Calculated properties

## K<sub>2</sub>LaUTe<sub>4</sub> [P2/m]
r2SCAN+rVV10 results
nearest-neighbour bond length d(U–Te): 3.20 Å
nearest-neighbour bond length d(La–Te): 3.23 Å
nearest-neighbour bond length d(K–Te): 3.50 Å

## Hf4Nb2Al3C3 [C2/c]
r2SCAN results
product of resistivity and electron mean free path along the least favourable axis: 26.8 ×10⁻¹⁶ Ω m²

## Y3PTe2 [C2/m]
r2SCAN+rVV10 results
volume-normalized absorption cross section of a small nanosphere in water (400–700 nm): 13 μm²/μm³
volume-normalized absorption cross section of a small nanosphere in water (700–1350 nm): 15 μm²/μm³

## aravaipaite (Pb<sub>3</sub>AlF<sub>9</sub>·H<sub>2</sub>O) [P-1]
r2SCAN shifted to the HSE06 gap results
static refractive index n(0): 1.71
ion-clamped dielectric constant: 2.93
n(589 nm): 1.74
long-wavelength birefringence: 0.008
birefringence at a wavelength of 589 nm: 0.009
Abbe value: 44
experiment: refractive index = 1.694 (aravaipaite, single crystal, at 589 nm, greatest principal value)

## MgIn<sub>2</sub>Sn<sub>5</sub> [Imm2]
r2SCAN results
shortest Sn–Sn distance: 3.20 Å
shortest In–In distance: 3.21 Å
nearest-neighbour bond length d(Mg–Sn): 3.21 Å

## Nd<sub>2</sub>(SO<sub>4</sub>)<sub>3</sub> [C2/c]
r2SCAN results
Pugh's ratio B/G: 1.93
longitudinal acoustic velocity: 5.16 km/s
transverse sound velocity: 2.85 km/s
mean sound velocity v<sub>m</sub>: 3.18 km/s
T<sub>Debye</sub>: 392 K
κ<sub>L</sub>,min: 1.0 W/m-K

## Ag<sub>2</sub>PbMgCl<sub>6</sub> [R3]
r2SCAN + SOC results
valence-band spin splitting Δ<sub>v</sub>: 4 meV
linear spin-splitting coefficient for holes: 0.12 eV Å
conduction band spin-splitting energy: 49 meV

## La<sub>3</sub>Pt<sub>4</sub>Ge<sub>2</sub> [C2/m]
r2SCAN results
absorptive part of the interband relative permittivity at 3 eV: 11
absorptive part of the interband relative permittivity at 5 eV: 8.7

## SrCa3Cu [P21/m]
r2SCAN results
⟨q<sub>Bader</sub>⟩(Sr): 0.64 e
⟨q<sub>Bader</sub>⟩(Cu): -1.80 e

## KMg3(CO3)4 [R32]
r2SCAN results
abs(C<sub>Q</sub>) for Mg: 4.58 MHz
Mg NQR frequency ν<sub>NQR</sub> (highest line): 1.37 MHz

## orthorhombic SiAs2 [Pbam]
r2SCAN+rVV10 results
hole effective mass along the a axis: 0.25 mₑ
hole effective mass along the c axis: 0.85 mₑ
effective hole mass parallel to b: 1.1 mₑ

## LiCa<sub>2</sub>PuTe<sub>4</sub> [P2/m]
r2SCAN+rVV10 results
formation energy relative to the convex hull: 30 meV/atom
E<sub>coh</sub>: 4.07 eV per atom
ρ: 5.63 g/cm3
energy of formation including the spin-orbit interaction: -1.581 eV per atom